{"compound": "GaAs", "space_group": "F-43m", "system": "Si on As's site at the Ga core of the Lomer edge dislocation, Burgers vector 1/2⟨110⟩, line along ⟨110⟩, glide plane (001), core structure: 5/7 ring, one defect per 16.0 Å of line", "method": "r2SCAN", "remark": "the crystal between the cell's cores is strongly sheared", "d_min(Si–X) in bulk, X = any neighboring atom, charge state -1 [Å]": 2.37, "Löwdin charge of Si in the bulk, charge state -1 [e]": -0.07}